formula; space group; case; theory; remark; result
IrIn₂BiO₈; Cmmm; (010) surface plane, d_slab = 3.5 Å; r²SCAN; not the ground state; conduction band minimum below the vacuum level 5.5 eV
Sr₃Pd₂Sn₃; C2/m; (010) surface plane, d_slab = 11.7 Å; PBEsol; -; "average distance from each atom to its closest neighbor 2.871 Å; slab thickness between the outermost nuclei 9.372 Å; separation of the closest pair of atoms 2.612 Å"
CuAl₃As₂Se₂; P4̄m2; sulfur at the arsenic position, on 1 of 8 sublattice sites; r²SCAN; -; "unit-cell parameter a 3.974 Å; unit cell dimension c 11.18 Å; average nearest-neighbor distance at the 4-coordinate dopant site 2.438 Å; volumetric strain based on volume per atom -0.742 %"
FeAl₅; Pmma; -; HSE06; -; calculated band gap 0.0 eV
CaHgI₂; R3̄m; -; N12; -; "mean clamped-ion dielectric constant 3.231; long-wavelength refractive index n∞ averaged over polarisation directions 1.798; birefringence (ne − no) -0.101"
Ti3Co2Pd2As4; Pm; Pt substituting for Pd (10-fold site), 1 in 6; r²SCAN+SOC; -; average DOS within approximately ±0.4 eV of the Fermi level 0.632 states/eV per atom
TiNi4P2; P42/mnm; -; PET-OMat-S (machine-learned potential); -; compression modulus 192 GPa
La7Bi3N2; I4/mmm; Fe substituting for Bi (9-fold site), 1 in 6; PET-OMat-S (machine-learned potential); -; substitution energy 3.5 eV
Cu₂HgSiS₄; Pmn2₁; cobalt at the mercury position, on 1 of 4 sublattice sites; PBEsol; -; "total spin magnetic moment of the cell 3 μ_B; largest local magnetic moment (spin contribution) 2.021 μ_B"
BeZnS₂; P4̄m2; chlorine at the sulfur position, on 1 of 16 sublattice sites; HSE06; -; substitution energy 2.6 eV
Ba2AuO2I; R-3m; neutral Au vacancy, 24-atom cell, from the pure elements; LDA; doubtful: it includes the strain energy of another functional's geometry; formation enthalpy 2.0 eV
Ga₆AlAs₇; R3; neutral arsenic-site vacancy (site 1 of 3), 42-atom simulation cell; r²SCAN; -; "mean outward relaxation of the nearest neighbours around the defect -0.256 Å; maximum host-atom displacement Δr_max 0.301 Å"